Calculated properties

Within r²SCAN on r²SCAN+rVV10 geometries, an F atom (bonded to La of the surface; accepting 3 H bonds from O) of reacted XeF2 (split into Xe (with no bond to the surface) and 2 × F (on La)) on hydroxylated hexagonal La2O3(0001), with 10.0 OH per nm² (coverage 0.83 per nm²) (remark: one of several forms of this termination; the surface is metastable, as it has a lower form; other products may be lower; a little less sure, as it converged slowly) is found to have an atoms-in-molecules (AIM) charge on F with the core vacancy present and its charge counted of -0.03 e and a number of electrons gained by the adsorbate on core-hole formation from Bader analysis, which overestimates the charge transfer of 0.20. an added fluorine atom in amorphous W2C (in one cell, at the highest saddle of the easiest endless path, with nearby atoms W 1.98, W 2.07, W 2.11 Å away) was studied in DFT (r2SCAN) (remark: a learned potential made the glass), where its F net atomic charge (Bader partitioning) equals -0.81 e, its estimated fluorine partial volume v_F equals 12.5 Å³ and its max. displacement u_max of the host atoms (reached by W) equals 0.51 angstrom. A surface F atom (bonded to Al; level with the adsorbate-free surface's top heavy atom; one of 2 alike) beside reacted SiH2Cl2 (split into ClH2Si (on Al and F) and Cl (on Al)) on AlN(0001), with three F for every four top Al atoms (coverage 1.00 per nm²) was studied in r²SCAN on r²SCAN+rVV10 geometries (remark: the slab has an unscreened polarization field; other products may be lower), where its initial-state Bader charge of F (no core hole) equals -0.85 e, its atoms-in-molecules (AIM) charge on F with the core vacancy present and its charge counted equals -0.01 e and its difference between the highest and lowest initial-state F 1s shifts of like atoms equals 0.13 eV. Within DFT (r2SCAN), the F-F pair (F_O–F_O) in C-type scandium(III) oxide (charge 0, atom: F with 4 Sc at 2.06 to 2.66 Å, 1 F at 2.35 Å and 2 O at 2.59 to 2.66 Å, part of the defect) is found to have a ground-state partial charge on fluorine from Bader analysis of -0.82 e. Within r²SCAN on r²SCAN+rVV10 geometries, an F atom (bonded to Hf) of intact adsorbed HfF4 on hydroxylated anatase TiO2(001) at a terminal OH coverage of 4.7 nm⁻² (coverage 0.78 per nm²) (remark: the real surface's full reconstruction is left out) is found to have an initial-state Bader charge of F (no core hole) of -0.68 e, an atoms-in-molecules (AIM) charge on F with the core vacancy present and its charge counted of 0.06 e and a number of electrons gained by the adsorbate on core-hole formation from Bader analysis, which overestimates the charge transfer of 0.31. Within DFT (r2SCAN), F bound to the C vacancy in Mo2C (molybdenum hemicarbide) [Pbcn, orthorhombic] (F next to 4 Mo and 2 C) is found to have a partial charge on fluorine from Bader analysis of -0.80 e and a QTAIM atomic basin volume of F of 7.9 Å³. Within DFT (r2SCAN), an extra F atom in amorphous Ta50Si20N30 (in one cell, at the highest saddle of the easiest endless path, with nearby atoms Ta 2.02, Ta 2.27, N 2.36 Å away) (remark: a learned potential made the glass) is found to have a F net atomic charge (Bader partitioning) of -0.81 e, an estimated fluorine partial volume v_F of 11.6 Å³ and a max. displacement u_max of the host atoms (reached by N) of 1.33 angstrom. An F atom (in F5Mo; bonded to Mo; F-Mo 1.86 Å) of reacted MoF6 (split into F5Mo (on O and Y) and F (on Y)) on uncovered (111) face of Y2O3 in its bixbyite form (coverage 0.52 per nm²) was studied in r²SCAN on r²SCAN+rVV10 geometries (remark: other products may be lower), where its initial-state Bader charge of F (no core hole) equals -0.58 e. Within r²SCAN on r²SCAN+rVV10 geometries, an F atom (bonded to C; F-C 1.30 Å; one of 2 alike) of intact adsorbed hexafluorobutadiene on bare monoclinic HfO2(001) (coverage 0.95 per nm²) (remark: the surface is metastable, as it has a lower form; at best metastable, as a reacted form is lower; a bond of the surface opens) is found to have an initial-state Bader charge of F (no core hole) of -0.64 e, an atoms-in-molecules (AIM) charge on F with the core vacancy present and its charge counted of 0.08 e and a number of electrons gained by the adsorbate on core-hole formation from Bader analysis, which overestimates the charge transfer of 0.17. Within r²SCAN on r²SCAN+rVV10 geometries, an F atom (in C5HF6O2; bonded to C; one of 6 alike) of reacted hexafluoroacetylacetone (enol) (split into C5HF6O2 (on Zn) and H (on O)) on clean wurtzite ZnO(10-10) (coverage 0.75 per nm²) (remark: other products may be lower) is found to have an initial-state Bader charge of F (no core hole) of -0.66 e, an atoms-in-molecules (AIM) charge on F with the core vacancy present and its charge counted of 0.06 e, a number of electrons gained by the adsorbate on core-hole formation from Bader analysis, which overestimates the charge transfer of 0.10 and a difference between the highest and lowest initial-state F 1s shifts of like atoms of 0.26 eV.